Calculated properties

1. bare Ru(0001), reaction [I]* + Ru(EtCp)2 → EtCp* + [I]Ru(EtCp) (Ru(EtCp)2 = bis(ethylcyclopentadienyl)ruthenium) at a full inhibitor layer of iodoethane (bound by EtI → C2H4* + I* + ½ H2; 2.5 per nm²), 1.57 nm² cell, gas at 10 Pa: transition-state theory on r2SCAN+rVV10 (remark: not checked against measurements; from a constrained structure, not a true saddle; with estimated vibrations) log10(A / s⁻¹) for the reaction from the adsorbed state at 250 °C 12.8, log k (base 10, k in s⁻¹) for the surface reaction from the adsorbed state at 250 °C -15.1
2. hydroxylated monoclinic ZrO2(-111), with 4.5 bridging OH per nm², reaction O-H* + MoCl5 → O-MoCl4* + HCl at a full inhibitor layer of butylphosphonic acid (bound by BuPO3H2 + OH* → PC4H10O3* + H2O; 4.5 per nm²), less one molecule per cell,, 1.33 nm² cell, gas at 10 Pa: transition-state theory on r2SCAN+rVV10 (remark: not checked against measurements; an unconfirmed saddle; the reference layer relaxed to a lower form; with estimated vibrations) log10(A / s⁻¹) for the reaction from the adsorbed state at 400 °C 12.4, log k (base 10, k in s⁻¹) for the surface reaction from the adsorbed state at 400 °C 1.8
3. clean (110) facet of Mo, reaction Hf(NMe2)4 → Hf(NMe2)3* + NMe2* (Hf(NMe2)4 = tetrakis(dimethylamido)hafnium) at a full inhibitor layer of bis(dimethylamino)dimethylsilane (bound by SiMe2(NMe2)2 → SiC6H17N2* + ½ H2; 2.0 per nm²), surface cell area 1.54 nm², p = 10 Pa: transition-state theory on r2SCAN+rVV10 (remark: not checked against measurements; from a constrained structure, not a true saddle; the inhibitors move aside, over an unknown barrier; with estimated vibrations) log10(A / s⁻¹) for the reaction from the adsorbed state at 250 °C 9.0, log k (base 10, k in s⁻¹) for the surface reaction from the adsorbed state at 250 °C -26.9
4. clean (111) facet of Cu, reaction [C2H3O2]* + Zr(NMe2)4 → NMe2* + [C2H3O2]Zr(NMe2)3* (Zr(NMe2)4 = tetrakis(dimethylamido)zirconium) at a full inhibitor layer of acetic acid (bound by AcOH → C2H3O2* + ½ H2; 6.7 per nm²), less one molecule per cell,, surface cell area 1.48 nm², p = 10 Pa: transition-state theory on r2SCAN+rVV10 (remark: not checked against measurements; from a constrained structure, not a true saddle; the top may be a constrained point on the way into the layer; with estimated vibrations) log10(A / s⁻¹) for the reaction from the adsorbed state at 250 °C 10.7, log k (base 10, k in s⁻¹) for the surface reaction from the adsorbed state at 250 °C 4.7
5. amorphous Si3N4 with 4.3 NH2 and 4.3 NH per nm², reaction N-[C4H8O]* + RuCp2 → N-Ru(C5H5)* + [C4H8O]C5H5* (RuCp2 = bis(cyclopentadienyl)ruthenium) at a full inhibitor layer of butanal (bound by butanal → C4H8O*; 0.9 per nm²), 1.16 nm² cell, gas at 10 Pa: transition-state theory on r2SCAN+rVV10 (remark: not checked against measurements; a higher saddle may lie on the way; from a constrained structure, not a true saddle; its edge-sharing tetrahedra may be unusually reactive; one patch of a glass that a learned potential made; the slab has a lower form; with estimated vibrations) log10(A / s⁻¹) for the reaction from the adsorbed state at 250 °C 11.8, log k (base 10, k in s⁻¹) for the surface reaction from the adsorbed state at 250 °C -26.2
6. a-SiO2 with an OH site density of 4.1 sites/nm², reaction [C5H9O2]* + Ru(EtCp)2 → EtCp* + [C5H9O2]Ru(EtCp) (Ru(EtCp)2 = bis(ethylcyclopentadienyl)ruthenium) at a full inhibitor layer of pivalic acid (bound by tBuCOOH + OH* → C5H9O2* + H2O; 2.8 per nm²), less one molecule per cell,, surface cell area 1.45 nm², p = 10 Pa: transition-state theory on r2SCAN+rVV10 (remark: not checked against measurements; from a constrained structure, not a true saddle; one patch of a glass that a learned potential made; the slab has a lower form; with estimated vibrations) log10(A / s⁻¹) for the reaction from the adsorbed state at 250 °C 11.1, log k (base 10, k in s⁻¹) for the surface reaction from the adsorbed state at 250 °C -38.9
7. amorphous HfO2 with 6.7 OH per nm², reaction pyrrole → NC4H4* + H* (by N-H scission), 1.19 nm² cell, gas at 10 Pa: transition-state theory on r2SCAN+rVV10 (remark: this method missed its lab check on sticking probabilities; a higher saddle may lie on the way; an approximate top, which may be no true saddle; one patch of a glass that a learned potential made; with estimated vibrations) log10(A / s⁻¹) for the reaction from the adsorbed state at 250 °C 11.6, log k (base 10, k in s⁻¹) for the surface reaction from the adsorbed state at 250 °C 6.8
8. pristine NiAl(110), reaction RuCp2 → Ru(C5H5)* + C5H5* (RuCp2 = bis(cyclopentadienyl)ruthenium), surface cell area 0.92 nm², p = 10 Pa: transition-state theory on r2SCAN+rVV10 (remark: this method missed its lab check on sticking probabilities; a higher saddle may lie on the way; a lower path may exist; other bonds change too; the saddle covers only part of the step; with estimated vibrations) log10(A / s⁻¹) for the reaction from the adsorbed state at 250 °C 12.6, log k (base 10, k in s⁻¹) for the surface reaction from the adsorbed state at 250 °C -1.7
9. clean (110) facet of W, reaction Si2Cl6 → Si2Cl5* + Cl*, surface cell area 1.13 nm², p = 10 Pa: transition-state theory on r2SCAN+rVV10 (remark: this method missed its lab check on sticking probabilities; a lower, reacted state exists; with estimated vibrations) log10(A / s⁻¹) for the reaction from the adsorbed state at 250 °C 12.3, log k (base 10, k in s⁻¹) for the surface reaction from the adsorbed state at 250 °C 10.8
10. amorphous Al2O3 with 7.2 OH per nm², reaction SiPh(OMe)3 → SiPh(OMe)2* + OMe* (SiPh(OMe)3 = trimethoxy(phenyl)silane), 2.22 nm² cell, gas at 10 Pa: transition-state theory on r2SCAN+rVV10 (remark: this method missed its lab check on sticking probabilities; one patch of a glass that a learned potential made; the slab has a lower form; with estimated vibrations) log10(A / s⁻¹) for the reaction from the adsorbed state at 250 °C 13.1, log k (base 10, k in s⁻¹) for the surface reaction from the adsorbed state at 250 °C 2.2
11. amorphous MoO3 with 4.1 OH per nm² (a model of molybdenum's native oxide), reaction O-H* + Hf(MeCp)2Me(OMe) → O-Hf(MeCp)2(OMe)* + CH4 (Hf(MeCp)2Me(OMe) = methoxo(methyl)bis(methylcyclopentadienyl)hafnium), 1.46 nm² cell, gas at 10 Pa: transition-state theory on r2SCAN+rVV10 (remark: this method missed its lab check on sticking probabilities; a lower, reacted state exists; an electron probably moves on adsorption; an upper limit; from a constrained structure, not a true saddle; one patch of a glass that a learned potential made; with estimated vibrations) log10(A / s⁻¹) for the reaction from the adsorbed state at 250 °C 11.1, log k (base 10, k in s⁻¹) for the surface reaction from the adsorbed state at 250 °C 4.2
12. amorphous Ta2O5 with 4.7 OH per nm², reaction [C4H9S]* + MoCl5 → Cl* + [C4H9S]MoCl4 at a full inhibitor layer of butanethiol (bound by BuSH + OH* → C4H9S* + H2O; 3.1 per nm²), less one molecule per cell,, 1.27 nm² cell, gas at 10 Pa: transition-state theory on r2SCAN+rVV10 (remark: not checked against measurements; one patch of a glass that a learned potential made; the slab has a lower form; with estimated vibrations) log10(A / s⁻¹) for the reaction from the adsorbed state at 400 °C 13.2, lg of the reactive collision probability at the surface at 400 °C 0.0
13. pristine TiN(100), reaction [C2H3O2]* + Ru(chd)(CO)3 → [C2H3O2]Ru(chd)(CO)2* + CO (Ru(chd)(CO)3 = tricarbonyl(1,3-cyclohexadiene)ruthenium) at a full inhibitor layer of acetic acid (bound by AcOH → C2H3O2* + ½ H2; 5.6 per nm²), surface cell area 1.78 nm², p = 10 Pa: transition-state theory on r2SCAN+rVV10 (remark: not checked against measurements; from a constrained structure, not a true saddle; its electronic state is in doubt; with estimated vibrations) log10(A / s⁻¹) for the reaction from the adsorbed state at 250 °C 11.3, log k (base 10, k in s⁻¹) for the surface reaction from the adsorbed state at 250 °C -27.3
14. clean (0001) facet of Co, reaction Ru(EtCp)2 → Ru(EtCp)* + EtCp* (Ru(EtCp)2 = bis(ethylcyclopentadienyl)ruthenium) at a full inhibitor layer of acetic acid (bound by AcOH → C2H3O2* + ½ H2; 6.8 per nm²), surface cell area 1.47 nm², p = 10 Pa: transition-state theory on r2SCAN+rVV10 (remark: not checked against measurements; a structure isn't fully relaxed; a surface atom is drawn up, over an unknown barrier; from a constrained structure, not a true saddle; with estimated vibrations) log10(A / s⁻¹) for the reaction from the adsorbed state at 250 °C 13.1, log k (base 10, k in s⁻¹) for the surface reaction from the adsorbed state at 250 °C -37.3